Ru2Si3 [Pbcn] by DFT-r2SCAN => formation energy -0.62 eV/atom
Fe₃Y [R-3m, No. 166] by revPBE+D3 => formation energy -0.07 eV/atom
TiOCl [Pmmn] by revPBE (remark: it relaxed far from the starting structure) => formation energy -2.21 eV/atom; vs experiment: formation enthalpy = -2.6 eV/atom (298 K)
Nd₂Te₃ (neodymium(III) telluride) [Pnma, No. 62] by revPBE => formation energy -1.46 eV/atom; vs experiment: Nd2Te3 (phase not stated): formation enthalpy = -190 kcal/mol (298 K)